{"compound": "R-3m RbLuSe2(10-14) on P42/mnm GeO2(100)", "method": "r2SCAN+rVV10 with HSE06 band edges", "valence band offset ΔE_v (positive if lower in GeO2) [eV]": 3.31, "conduction band offset ΔE_c (positive if lower in GeO2) [eV]": 2.21}